First-principles data

r²SCAN+D3(BJ) run on ordered Ta0.1Nb0.9 (#123), (101) face, 12.8 Å thick layer finished: vacuum work function = 3.6 eV
HISS run on B2 LiTl, (110) face, 16.9 Å thick layer finished: vacuum work function = 3.6 eV
r²SCAN run on Cr2ScTe4 (#12), (001) face, 12.2 Å thick layer finished: vacuum work function = 5.1 eV
HISS run on AlRh2Ti (#139), (100) face, 6.2 Å thick layer finished: vacuum work function = 4.4 eV
GGA-PBEsol run on Fe2Ge2Th (#139), (101) face, 3.8 Å thick layer finished: vacuum work function = 4.6 eV
GGA-PBEsol run on ClHf3Se9TiZr, freestanding sheet, far configuration finished: vacuum work function = 5.0 eV
GGA-PBEsol run on CoNi5Rh4 (#12), (100) face, 19.1 Å thick layer finished: vacuum work function = 4.8 eV
TM run on Fe3Mn (#194), (0001) face, 7.8 Å thick layer finished: vacuum work function = 4.6 eV
HSE run on IrPtSn4 (#123), (101) face, 3.7 Å thick layer finished: vacuum work function = 4.1 eV
HSE run on Mn3Rh, film, in (111) orientation,, ~8 Å thick, outermost Mn replaced by Ir finished: vacuum work function = 5.2 eV
HSE run on Cu3SbTe4 (#31), (010) face, 14.6 Å thick layer finished: vacuum work function = 5.3 eV
HSE12s run on InNZr2 (#166), (11-20) face, 8.1 Å thick layer finished: vacuum work function = 3.4 eV